DFT results

r2SCAN run on tetragonal Ga12NiCe2 (P4/nbm) finished: states at the Fermi level = 0.30 per eV per atom
r2SCAN run on CaMg6Cu6 (Immm) finished: states at the Fermi level = 0.40 per eV per atom